First-principles data

Compound & Space group & Functional & Result \\
\hline
rhombohedral Li$_{4}$CdSb$_{2}$ & R3m, #160 & the Wannier-Mott model (on r²SCAN's masses and permittivity) & radius of the exciton by the Wannier-Mott model 78.2 Å; binding energy of the exciton by the Wannier-Mott model 0.008 eV \\
orthorhombic Ac$_{2}$CdO$_{4}$ & Cmce, #64 & r²SCAN & density 8.80 g/cm³; cohesive energy 5.60 eV/atom \\
Tl2SiF6 & Fm-3m & r²SCAN & volume 16.7 Å³/atom \\
Na2Si(O2)3 & P321 & r²SCAN, of the electrons alone, at long wavelengths & refractive index 1.589; birefringence 0.337 \\
tetragonal KTlSnTe$_{5}$ & I4/mcm, #140 & r²SCAN+rVV10 & density 6.14 g/cm³; energy above competing phases 8 meV/atom; cohesive energy 2.84 eV/atom \\
hexagonal titanium monotelluride (TiTe) & P6$_{3}$/mmc, #194 & r²SCAN+rVV10, from the optical spectrum & plasma energy of the free electrons 1.67 eV \\
tetragonal LiCuO$_{2}$ & P4$_{1}$2$_{1}$2, #92 & r²SCAN+rVV10 & density 4.90 g/cm³; energy above competing phases -69 meV/atom; cohesive energy 4.18 eV/atom \\
Bi2CrS4Cl & C2/m & r²SCAN+rVV10 & hole mass in the heaviest direction 3.68 mₑ; holes' distance to the next band at their edge 0.25 eV; electrons' least distance to the next band, among the states near their edge 0.13 eV; holes' least distance to the next band, among the states near their edge 0.01 eV \\